First-principles data

| Formula | Symmetry | Case | Functional | Remark | Result |
|---|---|---|---|---|---|
| amorphous In-Ga oxide (In:Ga = 2:1) | - | mean spectrum of 8 random O atoms, defect-free, quenched sample 4, 1 eV broadening, energy scale calibrated to ZnO's measured peak | r²SCAN with a full core hole | not checked against measurements; a learned potential made the glass | peak cross-section of the O K-edge absorption (1st of 2 peaks) 0.99 Mb; peak cross-section of the O K-edge absorption (2nd of 2 peaks) 0.86 Mb |
| Ir(111) (clean) | - | loss peak (mostly the symmetric C-H stretch of CH3 bonded to Si) in the infrared difference spectrum (after less before, reacting groups only, field normal to the surface, 20 cm-1 line width) of the step SiMe3* → SiMe2* + Me* (earlier: SiMe3(NMe2) dissociates at its bond to NMe2), cell area 1.0 nm² | r²SCAN+rVV10 | not checked against measurements; the product may have lower forms | infrared intensity lost (per cell, as that of one line of the same height) 1.3 km/mol |
| hydrogen-covered GaN(000-1) | - | neutral Ca atom on Ga's site, 75% H coverage of the top-layer atoms, lateral cell area 1.05 nm² | HSE06-D3(BJ)//r²SCAN+rVV10 | r2SCAN+rVV10 missed its lab check; includes a rearrangement of the surface; may include the trapping of the dopant's carrier; the polar slab has an unscreened field | segregation energy from the sixth atomic layer to the fourth atomic layer (negative if favourable) -0.61 eV |
| BH3(ads) → BH2(ads) + H(ads) on Me-amd-precovered (2.4 nm⁻²) Ru(10-15) | - | 1.69 nm² cell, Me-amd: N,N'-dimethylacetamidinate | harmonic transition-state theory on rev-vdW-DF2 | this method missed its lab check on clean surfaces' barriers | log10 of the forward rate constant in s⁻¹ (200 °C) 12.9; log10 of the forward rate constant in s⁻¹ (300 °C) 13.0; log10 of the forward rate constant in s⁻¹ (400 °C) 13.0; log10 of the backward rate constant in s⁻¹ (300 °C, per site at unit coverages) 9.4 |
| a-TiSi2O6 | - | one CO molecule | transition-state theory on r²SCAN+rVV10 | not checked against measurements; a learned potential made the glass; uncertain by an order of magnitude or more; a real film may be far more permeable | log10 of the permeability in mol/(m s Pa) (dilute gas, 25 °C, median over 5 cells) -32.3; log10 of the permeability in mol/(m s Pa) (dilute gas, 200 °C, median over 5 cells) -26.2; log10 of the permeability in mol/(m s Pa) (dilute gas, 400 °C, median over 5 cells) -23.0; log10 of the permeability in mol/(m s Pa) (dilute gas, 900 °C, median over 5 cells) -19.7 |
| Zn/Ge co-doped rocksalt GaN with 25% Zn and 25% Ge on the cation sites | - | fully relaxed Ga24Zn12Ge12N48 supercell, one special quasi-random structure | HSE06 on r²SCAN+rVV10 geometries | this method missed its lab check | calculated band gap (counting any defect levels) 1.6 eV |
| the aqueous cleavage of the Sn-N bond of Sn(OH)3-NHSn(OH)3 (a cluster model of the oxidised surface of a nitride of Sn) by F⁻ | - | 3 further explicit waters, etchant at 1 mol/L, a path on which the metal first binds the new group | LC-ωPBE-D3(BJ)/SMD//B3LYP-D4 | this method missed its lab check; the change with temperature is unreliable; the metal has fewer neighbors than in many solids, so may react far more easily than its film; the metal may hold too few waters; ωB97M-V's barriers on metals are below measured ones; forms with a further bridge, which can be much lower, were left out | log10 of the Eyring rate per bond in s⁻¹ (80 °C, 1 mol/L of etchant) 2.8 |
| vacancy on an O site with F incorporated, near the interface of Al2O3 on In0.5Ga0.5As(001) with As termination | - | a-Al2O3, 2.8 Å from interface 1 = upper As-terminated In0.5Ga0.5As(001) surface in contact with Al2O3 | HSE06 hybrid DFT | one site in one model; shallow levels aren't counted | stable charge across the gap of In0.5Ga0.5As 1 e |
| silanol-terminated SiO2 (α-cristobalite, (101) face) with 4.9 single ≡Si–OH sites per nm² | - | N atom (in a molecule with no bond to the surface; bonded to 2 C and Zr; accepting an H bond from O; one of 3 alike) of intact adsorbed ZrCp(NMe2)3, adsorbed at a surface density of 0.61 × 10¹⁴ per cm² | r²SCAN+rVV10 | at best metastable, as a reacted form is lower | bond length N-C 1.47 Å; bond length N-Zr 2.18 Å; hydrogen-bond length from H to its acceptor (accepted from O) 1.43 Å; height above the adsorbate-free surface's top heavy atom 2.0 Å |
| bare Cu2O(111) | - | surface Cu atom (bonded to O, and to Cl of the adsorbate; 0.6 Å below the adsorbate-free surface's top heavy atom) beside reacted SiHCl3 (split into Cl2HSi (on Cu and O) and Cl (on Cu)), coverage 0.81 per nm² | HSE06 ΔSCF on r²SCAN+rVV10 geometries | its lab check passed, but had no case like this; another termination may be more stable; the surface is metastable, as it has a lower form; includes a rearrangement of the slab; other products may be lower; less sure for a transition metal in a compound | core-level Cu 2p3/2 binding-energy shift (relative to the substrate's own line) 0.41 eV |
| molybdenum monocarbide | P-6m2, No. 187 | beryllium diffusing by the vacancy mechanism, occupying the Mo lattice site, associated with a missing Mo atom | r2SCAN meta-GGA | not checked against measurements | solute-vacancy binding energy (positive if they attract) 0.56 eV |
| 3-atom In cluster on the bare RuAl(110) surface | - | lowest-energy 2D structure, lying flat | GGA-PBEsol | - | shortest In-In distance within the cluster 3.12 Å; shortest distance to a surface Ru atom 2.62 Å; net Bader charge on the cluster 0.71 e; net Hirshfeld spin moment on the cluster 0.0 μB; adhesion energy against the free cluster frozen in this shape (positive if bound) 7.71 eV |
| sinoite (disilicon dinitride oxide) | - | phosphorus replacing silicon adjacent to aluminum replacing silicon, charge state 0 | r2SCAN meta-GGA | such values missed their lab check | initial-state Si 2p binding-energy shift from the perfect crystal (mean over 2 atoms 3.3 Å from the defect's centre) 0.33 eV; initial-state Si 2p binding-energy shift from the perfect crystal (mean over 2 atoms 3.4 Å from the defect's centre) -0.34 eV; initial-state Si 2p binding-energy shift from the perfect crystal (mean over 2 atoms 3.9 Å from the defect's centre) 0.39 eV; initial-state Si 2p binding-energy shift from the perfect crystal (mean over 2 atoms 4.0 Å from the defect's centre) -0.41 eV |
| second transition state in the aqueous cleavage of the Si-H bond of Si(SiH3)2(OH)-H (a cluster model of silicon) by HF2⁻ with NH4⁺ | - | 3 further explicit waters, etchant at 1 mol/L, its parts already together, associative path; at this point: Si-H breaks and H transfer | B3LYP-D4/C-PCM | - | Si-H distance (bond to the leaving group) 1.861 Å; magnitude of the imaginary frequency 907 cm-1 |
| lone chlorine adatom on monolayer MoSe2 | - | - | transition-state theory on HSE06//r²SCAN+rVV10 with r²SCAN+rVV10's prefactor | the same calculation in r2SCAN+rVV10 missed its lab check on barriers | rate per path of hopping in the easiest direction (25 °C) 6.7e+06 s⁻¹; rate per path of hopping in the easiest direction (100 °C) 7e+07 s⁻¹; rate per path of hopping in the easiest direction (250 °C) 1e+09 s⁻¹; rate per path of hopping in the easiest direction (400 °C) 4.5e+09 s⁻¹ |
| reaction BBr* + H* → HBr* + B* on W(110) | - | - | RPBE//rev-vdW-DF2 | not checked against measurements | reaction energy (each species adsorbed separately) 1.82 eV |
| Ge(100)-(2×1), with one Cl on each dimer atom | - | etch step (*Ge)2(*GeCl)GeCl + Br(g) → (*Ge)2GeBrCl + *GeCl• (Br• breaking the Ge-Ge dimer bond), 1.28 nm² cell | HSE06-D3(BJ)//r²SCAN+rVV10 with a ωB97M-V cluster correction | not checked against measurements; without the halogen atom's spin-orbit coupling | adsorption energy before reaction (negative if bound) -0.18 eV; reaction energy (from the separated reactants to the product) -1.18 eV |
| hydroxylated α-Al2O3(0001) surface with 15.3 bridging OH groups per nm² | - | surface O atom (bonded to 2 Al, and to Ga of the adsorbate; accepting an H bond from O; level with the adsorbate-free surface's top heavy atom) beside the adsorbed product of the step O-H* + GaMe3 → O-GaMe2* + CH4, adsorbed at a surface density of 0.73 × 10¹⁴ per cm² | PBEsol ΔSCF on r²SCAN+rVV10 geometries | its lab check passed, but had no case like this; the product may have lower forms | core-level O 1s binding-energy shift (relative to the substrate's own line) -0.42 eV |
| bilayer of GaSe-type Ga2SeTe (Se-Ga-Ga-Te from the bottom) on ZrSe2 in AbC CbbC stacking | - | stacking sequence read from the bottom up, capital letters denote anions, lattice-matched by strain | optB86b-vdW | not checked against measurements; rough, as the gap is nearly or fully closed | electrostatic potential step (vacuum above minus below) 503.1 mV |
| alpha-elemental tantalum | - | vacancy adjacent to indium on a lattice site, at the global minimum of its migration energy profile | r2SCAN meta-GGA | a rival form or path lies close; the same calculation in PBEsol missed its lab check | lowest principal value of the elastic dipole (positive if it expands the crystal) -7.5 eV; middle principal value of the elastic dipole (positive if it expands the crystal) -6.3 eV; highest principal value of the elastic dipole (positive if it expands the crystal) -6.3 eV |
| clean wurtzite ZnO(10-10) surface | - | recoil ejection of Zn from the surface, outward normal impulse on the zinc atom, bound to the surface via 3 oxygen neighbors and recessed 0.34 Å from the highest atom, 1.34 nm² simulation cell at 0 K | r2SCAN meta-GGA | not checked against measurements | frozen-atom removal energy (to take neutral Zn far away with every atom frozen) 6.45 eV |
| baddeleyite (zirconium(IV) oxide) | - | strontium replacing zirconium adjacent to chlorine replacing oxygen, charge -2, spin 1/2, on the O site with 3 Zr at a mean 2.09 Å, about C1 symmetry, nucleus: Zr with 7 O at 2.05 to 2.27 Å, 5.57 Å from the atom with the most spin | DD-PBE0 on HSE06 geometries | not checked against measurements | quadrupole coupling eQVzz/h of ⁹¹Zr -26.0 MHz |
| dinickel silicide | Pnma, No. 62 | interstitial molybdenum | PBEsol on r²SCAN geometries | not checked against measurements; it pushes an atom of Ni off its site | solution energy (against bulk Mo) 4.04 eV |
| (2×1) reconstruction of clean Si(001) | - | band of the rock of SiH3 bonded to Sn (2 modes per cell) at the reacting site after the step SiH4(g) → SiH3* + H* (at the two atoms of one dimer (bare Si and bare Sn)), cell area 2.4 nm² | GGA-PBEsol | not checked against measurements; the product may have lower forms | infrared intensity (per cell, field normal to the surface) 1.1 km/mol |